Simulation summary

BaGa4Al3 [No. 123] by HSE06 → bulk elastic modulus 56 GPa
Nb2IrCo3 [P63/mmc], (10-10) surface, 8.2 Å film by r2SCAN → E_surf 2.7 J/m2
scheelite DyVO4 by TM → largest local spin magnetic moment μ_spin 4.795 μ_B [expt.: DyVO4 (phase not stated): ordered moment = 8.6 μB (for Dy, 1.5 K, neutron diffraction)]
Cs3CdBr5 [No. 140], neutral missing Cs atom (11-fold site), supercell of 36 atoms by r2SCAN → total magnetic moment per cell 1 μ_B, largest local spin magnetic moment μ_spin 0.290 μ_B
CoCu2Al8 [No. 12], (001)-oriented surface, 9.9 Å thick film by PBEsol → E_surf 1.2 J/m2
Mg2Nb2O7 [C2/m], (110) surface, 10.4 Å film by mTASK → theoretical energy gap 4.5 eV
Co4Pt3Ni [Immm] by EAM (force field) → lowest zone-center optical phonon frequency (negative if imaginary) 89.39 cm⁻¹
MgCuSi [No. 157], substitutional Sn impurity at the Si site (next to 6 Cu and 3 Mg), 1 of 9 replaced by r2SCAN → unit cell dimension a 6.296 Å, unit-cell edge length c 4.066 Å, doped-site bond distance d_avg, averaged over the 9 nearest neighbours 2.757 Å, atomic volume change ΔΩ/Ω0 2.793 %
Mg2Pt3Pd2 [C2/m], Cu substituting for Pt (next to 3 Mg, 5 Pd and 4 Pt), 1 in 12 by PBEsol → density of states within about 0.4 eV of the Fermi energy 0.571 states/eV per atom
YbPt2B [No. 180], (11-20)-oriented surface, 3.6 Å thick film by PBEsol (remark: doubtful) → density of states within about 0.2 eV of the Fermi energy 2.703 states/eV per atom
SnPt3S5Te3 [P1], Se substituting for Te (site 3 of 3), 1 in 6 by rVV10 → unit cell dimension a 3.821 Å, unit cell dimension b 6.564 Å, unit-cell edge length c 11.51 Å, doped-site bond distance d_avg, averaged over the 3 nearest neighbours 2.602 Å, atomic volume change ΔΩ/Ω0 -1.565 %
MgCu2P2O8 [No. 5], neutral missing O atom (site 2 of 4), supercell of 52 atoms by r2SCAN → maximum host-atom displacement Δr_max 0.467 Å
Ta2W2Mo3P7 [P3m1], neutral W-on-Mo antisite (site 2 of 3), 56-atom cell, from the pure elements by PBEsol → energy of formation 0.5 eV
Ag2SiSSe2 [No. 36] by HSE06 → ΔEf -0.4 eV/atom
Sr4SeSI4 [No. 12] by TASK → direction-averaged hole mass mh (harmonic mean) 0.903 m_0
Zr4C2SbS [P-6m2] by PBEsol → ΔEf -1.2 eV/atom